formula; space group; case; functional; remark; result
CsScCdBr6; P312; -; PET-MAD-S 1.6 (machine-learned potential); -; "elastic constant C44 6.11 GPa; Poisson's ratio (Hill average) 0.344; longitudinal speed of sound in a polycrystal 2.632 km/s; transverse speed of sound in a polycrystal 1.283 km/s; elastic Debye temperature 126.8 K"
Y3Fe2Hg; P4/mmm; -; r²SCAN; "not the ground state; doubtful: it relaxed to a cell whose proportions differ from the given one's by over 8%"; "transverse speed of sound in a polycrystal 2.084 km/s; elastic Debye temperature 244.7 K"
Mg2Pb2SSe3; P3m1; at the lattice parameters of Mg2Cd2SSe3; HSE; -; lowest optical phonon at the zone centre (negative if imaginary) -36.91 cm⁻¹
monoclinic Y2O3; C2/m; uniaxial strain ∥ [100]: +2.25%; SevenNet-0+D3(BJ) (machine-learned potential); -; lowest optical phonon at the zone centre (negative if imaginary) 87.35 cm⁻¹